{"compound": "near-interfacial O_i defect in an a-SiO2/a-InGaZnO4 stack", "system": "in the amorphous InGaZnO4 layer, 5.7 Å away from interface 1, +2 state bound to 1 In + 1 O + 1 Zn, -2 state to 2 Ga + 1 In + 1 Zn", "method": "HISS", "remark": "one site in one model; shallow levels aren't counted; includes a wider rearrangement of the stack; the defect moves or rebonds away from this site; its depth differs with its charge", "equilibrium trap charge state with EF at Ev of a-InGaZnO4 [e]": 2, "equilibrium charge state at EF = EC in a-InGaZnO4 [e]": -2}